Calculated properties

With DD-RSH-CAM with spin-orbit coupling, we obtain for monoclinic InVO4 [C2/m] a calculated bandgap energy of 6.28 eV.